DFT results

| Crystal | Case | Functional | Remark | Result |
|---|---|---|---|---|
| MoO₂Cl₂/NiO(100) adsorption system with a bare substrate | coverage 0.73 per nm², intact | r²SCAN+rVV10 | no Hubbard U | surface distortion energy 0.79 eV; deformation energy of the adsorbate 1.64 eV; interaction energy of the deformed adsorbate and surface -4.45 eV; nonlocal dispersion contribution to the adsorption energy -0.49 eV; ΔZPE of adsorption 0.03 eV; harmonic wavenumber of the highest-frequency adsorbate mode 923 cm⁻¹ |
| SiHCl₃ on unpassivated, bare Ta(110) | coverage 0.81 per nm², intact | r²SCAN+rVV10 | at best metastable, as a reacted form is lower in r2SCAN+rVV10 | surface distortion energy 0.08 eV; deformation energy of the adsorbate 0.01 eV; interaction energy of the deformed adsorbate and surface -0.60 eV; nonlocal dispersion contribution to the adsorption energy -0.45 eV; ΔZPE of adsorption 0.00 eV; harmonic wavenumber of the highest-frequency adsorbate mode 2296 cm⁻¹ |
| SiMe4 adsorbed on bare monoclinic HfO2(001) | coverage 0.95 per nm², intact | r²SCAN+rVV10 | the surface is metastable, as it has a lower form | surface distortion energy 0.13 eV; deformation energy of the adsorbate 0.08 eV; interaction energy of the deformed adsorbate and surface -0.88 eV; nonlocal dispersion contribution to the adsorption energy -0.36 eV |
| 1,3-C4F6 on bare copper(100) | coverage 0.99 per nm², intact | r²SCAN+rVV10 | - | surface distortion energy 0.10 eV; deformation energy of the adsorbate 3.64 eV; interaction energy of the deformed adsorbate and surface -5.00 eV; nonlocal dispersion contribution to the adsorption energy -0.59 eV |
| O₂ on fluorinated MgO(111) carrying 13.1 bridge-bonded F per nm² | coverage 1.09 per nm², intact | r²SCAN+rVV10 | - | surface distortion energy 0.00 eV; deformation energy of the adsorbate 0.00 eV; interaction energy of the deformed adsorbate and surface -0.11 eV; nonlocal dispersion contribution to the adsorption energy -0.07 eV; ΔZPE of adsorption 0.01 eV; harmonic wavenumber of the highest-frequency adsorbate mode 1623 cm⁻¹ |
| CF4 adsorbed on fluorinated anatase TiO2(101), with 5.2 terminal F and 5.2 bridging F per nm² | coverage 0.86 per nm², intact | r²SCAN+rVV10 | - | surface distortion energy 0.00 eV; deformation energy of the adsorbate 0.00 eV; interaction energy of the deformed adsorbate and surface -0.24 eV; nonlocal dispersion contribution to the adsorption energy -0.16 eV; ΔZPE of adsorption 0.01 eV; harmonic wavenumber of the highest-frequency adsorbate mode 1243 cm⁻¹ |
| CO on GaAs(100)(2×2) terminated by As dimers carrying one H per dimer | coverage 0.78 per nm², intact | r²SCAN+rVV10 | - | surface distortion energy 0.00 eV; deformation energy of the adsorbate 0.00 eV; interaction energy of the deformed adsorbate and surface -0.19 eV; nonlocal dispersion contribution to the adsorption energy -0.11 eV; ΔZPE of adsorption 0.02 eV; harmonic wavenumber of the highest-frequency adsorbate mode 2182 cm⁻¹ |